{"formula": "ordered YSc₀.₅Al₀.₅N₂", "sg": "Pmm2, no. 25", "xc": "DFT-LDA", "hole effective mass (harmonic mean over directions) [m0]": 0.365}
{"formula": "zinc metasilicate", "sg": "C2/m, no. 12", "case": "-1.5% [010] uniaxial strain", "xc": "PW91", "remark": "doubtful", "hole effective mass (harmonic mean over directions) [m0]": 1.099}
{"formula": "AgCu₅I₆", "sg": "Pm, no. 6", "case": "-0.75% [010] uniaxial strain", "xc": "PBE+D3+SOC", "hole effective mass (harmonic mean over directions) [m0]": 0.407}
{"formula": "vacancy-ordered double perovskite Cs2SnCl6", "sg": "Fm-3m", "xc": "DFT (PBEsol)", "remark": "doubtful", "hole effective mass (harmonic mean over directions) [m0]": 1.661}
{"formula": "ordered CdS₀.₂₅Se₀.₅Te₀.₂₅", "sg": "Cm, no. 8", "xc": "DFT (PBEsol)", "hole effective mass (harmonic mean over directions) [m0]": 0.135}
{"formula": "ordered W₀.₂₅Mo₀.₇₅SeTe", "sg": "Pm, no. 6", "xc": "DFT (PBE)", "hole effective mass (harmonic mean over directions) [m0]": 1.343}
{"formula": "ordered SnGe₀.₅Si₁.₅N₄", "sg": "Pm, no. 6", "case": "under biaxial strain of +1% in the (001) plane", "xc": "DFT (PBEsol)", "hole effective mass (harmonic mean over directions) [m0]": 1.464}
{"formula": "AlTiTaO₆", "sg": "P4₂nm, no. 102", "xc": "PBEsol+U", "hole effective mass (harmonic mean over directions) [m0]": 1.772}
{"formula": "monoclinic HfO2", "sg": "P21/c", "case": "+1.5% biaxial strain in the (001) plane, other dimensions held", "xc": "DFT (PBE)", "remark": "doubtful", "hole effective mass (harmonic mean over directions) [m0]": 2.250}
{"formula": "Mg₄Zn₃O₇", "sg": "R3̄m, no. 166", "case": "under biaxial strain of +2.4% in the (0001) plane", "xc": "DFT (PBE)", "hole effective mass (harmonic mean over directions) [m0]": 1.359, "strain energy Es [meV per atom]": 11.45, "half-trace of the in-plane stress tensor (compression negative) [GPa]": 7.465}
{"formula": "ordered Cd₀.₂₅Hg₀.₂₅Zn₀.₅S", "sg": "P3m1, no. 156", "case": "under biaxial strain of -3% in the (0001) plane", "xc": "DFT (PBE)", "hole effective mass (harmonic mean over directions) [m0]": 0.304, "strain energy Es [meV per atom]": 14.21, "half-trace of the in-plane stress tensor (compression negative) [GPa]": -3.229}
{"formula": "zircon-type scandium phosphate", "sg": "I4₁/amd, no. 141", "case": "uniaxial strain ∥ [110]: +1.5%, transverse dimensions constant", "xc": "r2SCAN meta-GGA", "remark": "doubtful", "hole effective mass (harmonic mean over directions) [m0]": 2.581}